Computed values

WC predicts that SrGaGeH (P3m1, no. 156) (cell parameters taken from CaGaGeH) has a calculated Eg of 0.44 eV. HSE06@PBE gives HfGeSi2O8 (R3m, no. 160) a calculated Eg of 5.68 eV. WC predicts that Mn6RuPtC2 (P4/mmm, no. 123) (remark: doubtful) has a calculated Eg of 0.00 eV. As measured, SnS2 (P-3m1) has a band gap of 2.2 eV (298 K, direct). DFT-HSE06 predicts that 2H-SnS2 (P-3m1) has a calculated Eg of 2.12 eV. WC predicts that Ca6SnPbO2 (Fm-3m, no. 225) has a calculated Eg of 0.00 eV. PBE0@PBE predicts that GeSi2 (C2/m, no. 12) has a calculated Eg of 1.67 eV. DFT-HSE06 predicts that Al3PAsSb (Imm2, no. 44) has a calculated Eg of 1.75 eV. As measured, unstrained MnF2 (rutile, P42/mnm) has a band gap of 9.0 eV. SCAN gives rutile-type manganese(II) fluoride ((001) in-plane biaxial strain of +1.2%) (remark: not the ground state) a calculated Eg of 1.51 eV.